First-principles data

r2SCAN meta-GGA gives SrAg2Al3 (P6/mmm) (remark: without LO-TO splitting) a highest Γ-point phonon frequency of 345 cm-1. r2SCAN meta-GGA gives MgGaAlSe2Te2 (P1) a formation energy per atom of -0.84 eV/atom. r2SCAN meta-GGA predicts that In2Ga4PSb5 (P3m1) (remark: without LO-TO splitting) has a highest Γ-point phonon frequency of 334 cm-1. vdW-DF-C09 gives InGaSe2 (R-3m) a wavenumber of the lowest-lying optical phonon at the Brillouin zone centre (negative if imaginary) of 77.19 cm-1. DFT (PBEsol) gives SrCa2LaRh (P4/mmm) an ab-plane ρ × λ of 22.35 10⁻¹⁶ Ω m², a ρλ along the c-axis of 21.77 10⁻¹⁶ Ω m², a νH of 0.272, an isotropic aggregate VP of 3.735 km/s, a polycrystalline shear wave velocity of 2.090 km/s and a Debye temperature from elastic constants of 211.0 K. HSE06 hybrid DFT predicts that YGaN2 (P2/m) has a computed minimum direct band gap of 2.037 eV, a Voigt–Reuss–Hill shear modulus of 85.88 GPa, a Young's modulus E in the Hill approximation of 222.0 GPa, a νH of 0.292, an isotropic aggregate VP of 6.754 km/s and a polycrystalline shear wave velocity of 3.658 km/s. MS-PBEl gives Ta2Si3C4Ge (I-4m2) ((110)-plane biaxial strain: -3%) a V/N of 13.3 Å3/atom. PET-MAD-S 1.6 (machine-learned potential) predicts that Sr3NF3 (Pm-3m) has a bulk modulus of 66 GPa. DFT-LDA predicts that Zn5Cu4 (I4/mmm) (at 8 GPa) has an electronic density of states near the Fermi level (within about 0.2 eV) of 0.204 states/eV per atom. DFT (PBEsol) gives Sr2YAgS4 (P2/m) a polycrystalline shear wave velocity of 2.539 km/s and a Debye temperature from elastic constants of 295.6 K. DFT (PBEsol) gives RbAsCl3F (P1) (-1.5% biaxial strain in the (001) plane) (remark: without LO-TO splitting) a highest Γ-point phonon frequency of 600 cm-1. r2SCAN meta-GGA gives CsLuSe2 (P63/mmc) (constrained to the CsLuS2 lattice) a wavenumber of the lowest-lying optical phonon at the Brillouin zone centre (negative if imaginary) of 38.79 cm-1, an average high-frequency dielectric constant of 5.579, a n∞ (orientational average) of 2.362 and a birefringence (ne − no) of -0.144. HSE06 hybrid DFT predicts that AgCuAsO4 (I-4) (under +4.5% shear between [100] and [001]) has a computed band-gap energy of 2.76 eV. SevenNet-l3i5 (machine-learned potential) predicts that Ca2Rh3As (R-3m) has a wavenumber of the lowest-lying optical phonon at the Brillouin zone centre (negative if imaginary) of 12.70 cm-1. AM05 predicts that PtPbS2Se (C2/m) (remark: doubtful: it includes the strain energy of another functional's geometry) has a formation energy per atom of -0.08 eV/atom. DFT (PBEsol) predicts that Ta3Mo5 (Cmmm) has a bulk modulus of 255 GPa. r²SCAN+rVV10 predicts that InMoO4F (C2/m) (-1.5% [001] uniaxial strain) (remark: doubtful: it relaxed to a cell whose proportions differ from the given one's by over 8%) has a V/N of 15.8 Å3/atom. HSE06 hybrid DFT gives SrNiGa3 (I4mm) a V/N of 19.3 Å3/atom. DFT (PBEsol) predicts that Zr2CoSi2 (C2/m) (-3% axial strain along [100] at fixed cross-section) (remark: without LO-TO splitting) has a highest Γ-point phonon frequency of 444 cm-1. SevenNet-l3i5 (machine-learned potential) gives Sr2CdO3 (Imm2) a V/N of 16.5 Å3/atom. HSE06 hybrid DFT predicts that Mg4SeTe3 (R3m) has a computed band-gap energy of 2.81 eV. r²SCANh predicts that YSc5AlN7 (R3m) (-2% [1-100] uniaxial strain) has a computed band-gap energy of 0.97 eV. SevenNet-l3i5 (machine-learned potential) gives Zn2Si2Bi3Sb (C2) (remark: without LO-TO splitting) a highest Γ-point phonon frequency of 290 cm-1. PET-OMat-S+D3(BJ) (machine-learned potential) gives ZnCdTe2 (P-4m2) a V/N of 31.3 Å3/atom. r2SCAN meta-GGA gives In2AlGaSe4 (I-42m) a computed band-gap energy of 0.00 eV. DFT-LDA predicts that GaHCl (I4/mmm) has a computed minimum direct band gap of 2.890 eV. DD-RSH-CAM predicts that Na2TeF6 (P-31m) has a computed band-gap energy of 8.13 eV. optPBE-vdW gives Pb2HgSnSe4 (P2/m) an electronic density of states near the Fermi level (within about 0.2 eV) of 0.141 states/eV per atom. rVV10 gives CaClI (C2/m) (remark: doubtful) a hole effective mass mh* harmonically averaged over directions of 1.034 m0. BEEF-vdW gives NbCrCo (Imma) an electronic density of states near the Fermi level (within about 0.2 eV) of 1.452 states/eV per atom. N12 gives Hf3TiIn (Imm2) (+3% uniaxial strain along [100]) a computed band-gap energy of 0.00 eV. HSEsol predicts that WMoRu2 (Pmmm) (on the lattice of WMoPt2) has a computed band-gap energy of 0.00 eV.